YBiO4 (space group C2/c) by r2SCAN -> high-frequency dielectric constant ε∞ 5.34, ionic dielectric constant ε_ion 13.7, real part of the refractive index 2.31, optical birefringence 0.191, reflectance R (hν < Eg) 0.157, electronic polarizability αe 11.2 Å³ per formula unit
Mg2HfSnO6 (space group R3) by HSE06 -> high-frequency dielectric constant ε∞ 3.61, real part of the refractive index 1.90, optical birefringence 0.019, reflectance R (hν < Eg) 0.096, electronic polarizability αe 12.5 Å³ per formula unit
Pt3Mg (space group Pm-3m, #221) by PBEsol with spin–orbit coupling -> phonon energy at 50% accumulation of the 77 K electrical resistivity 13 meV
GeVMoO6 (space group Pc, #7) by r2SCAN+U and HSE06 -> high-frequency dielectric constant ε∞ 7.47, ionic dielectric constant ε_ion 17.6, real part of the refractive index 2.73, optical birefringence 0.159, reflectance R (hν < Eg) 0.216, electronic polarizability αe 15.0 Å³ per formula unit
Ga7Pt3 (space group Im-3m, #229) by HSE06 with spin–orbit coupling -> thermopower S (undoped, T = 300 K) -1 μV K⁻¹, thermopower S (undoped, T = 600 K) -1 μV K⁻¹, thermopower S (undoped, T = 900 K) -2 μV K⁻¹
ZnRbBP2O8 (space group P-1, #2) by r2SCAN -> single-axis rms displacement u_rms (Rb, 0 K) 0.058 Å, single-axis rms displacement u_rms (Zn, 0 K) 0.045 Å, single-axis rms displacement u_rms (B, 0 K) 0.053 Å, single-axis rms displacement u_rms (P, 0 K) 0.042 Å, single-axis rms displacement u_rms (O, 0 K) 0.060 Å
Bi2Te3 (space group R3m, #160) by r2SCAN with spin–orbit coupling (remark: The undoped crystal's own electrons and holes change the coefficient by 10 μV/K or more up to 10¹⁸ per cm³ at 300 K, up to 10²⁰ at 600 K and up to 10²⁰ at 900 K, and the second set's often at heavier doping and lower temperature too. Those values, of which some even have their sign reversed, hang on the gap, and on giving electrons and holes the same relaxation time. r2SCAN usually makes a gap too narrow. HSE06 gives these bands a gap of 0.25 eV) -> thermopower S (undoped, T = 300 K) -147 μV K⁻¹, thermopower S (undoped, T = 600 K) -80 μV K⁻¹, thermopower S (undoped, T = 900 K) -50 μV K⁻¹
Ag2CdSiSe4 (space group I-42m), electrons by HSE06 with spin–orbit coupling -> thermopower at 900 K for a doping level of 1e+18 cm⁻³ -396 μV K⁻¹, thermopower at 900 K for a doping level of 1e+19 cm⁻³ -208 μV K⁻¹, thermopower at 900 K for a doping level of 1e+20 cm⁻³ -74 μV K⁻¹
W3Ta (space group Immm, #71) by r2SCAN -> single-axis rms displacement u_rms (Ta, 298 K) 0.047 Å, single-axis rms displacement u_rms (W, 298 K) 0.047 Å
SnZnSr (space group P6_3/mmc, #194), holes by r2SCAN with spin–orbit coupling (remark: The undoped crystal's own electrons and holes change the coefficient by 10 μV/K or more up to 10²⁰ per cm³ at 300 K, up to 10²⁰ at 600 K and up to 10²⁰ at 900 K, and the second set's often at heavier doping and lower temperature too. Those values, of which some even have their sign reversed, hang on the overlap, and on giving electrons and holes the same relaxation time. r2SCAN can close a real gap. HSE06 gives these bands no gap) -> thermopower at 300 K for a doping level of 1e+18 cm⁻³ -21 μV K⁻¹, thermopower at 300 K for a doping level of 1e+19 cm⁻³ -20 μV K⁻¹, thermopower at 300 K for a doping level of 1e+20 cm⁻³ -7 μV K⁻¹, thermopower at 300 K for a doping level of 1e+21 cm⁻³ 13 μV K⁻¹
Cu3Nb2O8 (space group P-1) by r2SCAN -> phonon free energy at 50 K 66 meV/atom, phonon free energy at 100 K 64 meV/atom, phonon free energy at 200 K 53 meV/atom, phonon free energy at 298 K 35 meV/atom, phonon free energy at 600 K -56 meV/atom, phonon free energy at 1000 K -233 meV/atom
In4Pd2SrBa (space group Amm2, #38) by r2SCAN -> a-axis plasma energy 4.0 eV, ħω_p,b 3.9 eV, ħω_p,c 3.7 eV
LiDyO2 (space group Pnma), electrons by r2SCAN with spin–orbit coupling -> thermopower at 900 K for a doping level of 1e+18 cm⁻³ -716 μV K⁻¹, thermopower at 900 K for a doping level of 1e+19 cm⁻³ -518 μV K⁻¹, thermopower at 900 K for a doping level of 1e+20 cm⁻³ -323 μV K⁻¹, thermopower at 900 K for a doping level of 1e+21 cm⁻³ -148 μV K⁻¹
Y2C3O9 (space group I2_13, #199) by r2SCAN -> main Raman peak position 1139 1/cm, area % of the strongest Raman peak 16, differential Raman cross section per unit volume of the strongest line 26 ×10⁻⁹ per cm per sr, combined scattering efficiency of all Raman-active modes 160 ×10⁻⁹ per cm per sr, average electronic contribution to the dielectric constant 2.65
orthorhombic YFeO3 (space group Pnma), at 600 K by r2SCAN+U -> intragranular κ_lat along the a axis (grain size 100 nm) 2.5 W/mK, intragrain lattice thermal conductivity along b for a grain size of 100 nm 2.6 W/mK, grain-interior phonon thermal conductivity parallel to c at 100 nm grain size 2.6 W/mK
Al2GaAs3 (space group Cc, #9) by HSE06 with spin–orbit coupling -> Seebeck coefficient S of the undoped material in its most conductive direction at 900 K -266 μV K⁻¹, Seebeck coeff. (intrinsic, 2nd most conductive direction, 900 K) -244 μV K⁻¹, undoped Seebeck coefficient along the third-best conducting direction at 900 K -247 μV K⁻¹